Simulation summary

the bimolecular oxidative-addition reaction between RhH(PF3)3(g) and N2H4(g) producing RhH(NH2)2(PF3)3(g) was studied in PBE0-D3(BJ)//ωB97X-D3(BJ) (remark: the same calculation in ωB97M-V missed its lab check on transition metals' reaction enthalpies; a species has a lower, rearranged form; a species is a high-lying quintet, not what would really form), where its ΔH_rxn at 298 K equals 369.0 kJ mol⁻¹.
the reaction of WCl4F2 with HF to form WCl3F3 and HCl in the gas phase was studied in ωB97M-V//ωB97X-D3(BJ) (remark: this method missed its lab check on transition metals' reaction enthalpies), where its ΔH_rxn at 298 K equals -36.2 kJ mol⁻¹, its Gibbs free energy of reaction at 100 °C and 1 bar equals -41.7 kJ mol⁻¹, its Gibbs free energy of reaction at 200 °C and 1 bar equals -43.2 kJ mol⁻¹, its Gibbs free energy of reaction at 300 °C and 1 bar equals -44.8 kJ mol⁻¹ and its Gibbs free energy of reaction at 400 °C and 1 bar equals -46.3 kJ mol⁻¹.